Computed values

Task: estimate the r2SCAN+rVV10 result for La6Zr3O2 (lanthanum zirconium oxide) [I4/mmm, No. 139].
Answer: mean atomic volume 27.9 Å³/atom

Q: What does SCAN+rVV10 give for Cs2VF4 (cesium vanadium fluoride) [I4/mmm, No. 139]?
A: The mean atomic volume is 18.7 Å³/atom.